Calculated properties

Crystal	Space group	System	Theory	Result
(101)-oriented Cu₃ZnTe₄ surface	Cm	-	r²SCAN+rVV10	E_surf 0.48 J/m^2
ScAlZrO₅	P1̄	no spin	r²SCAN+U	ρ_calc 4.71 g/cm^3